With DFT-r2SCAN, we obtain for defect pyrochlore potassium metaniobate an electron self-trapping energy of 0.20 eV, a depth of the self-trapped electron's level of 0.78 eV and a depth of the level of an electron self-trapped on Nb of 0.78 eV.